Computed values

- Mg3ZnAl (C2/m), (110) surface, 16.7 Å film: DFT (PBEsol) electron work function 3.79 eV
- rhombohedral La₆RhCo (R3̄), (112̄0) face, 10.1 Å film: DFT (PBEsol) electron work function 2.63 eV
- Pt4Zn3Ga (I4/mmm), (100) surface, 6.0 Å film: DFT (PBEsol) electron work function 4.78 eV
- tetragonal LaIr₂SnSb (P4/nmm), (100) face, 8.8 Å film: r2SCAN+SOC electron work function 4.03 eV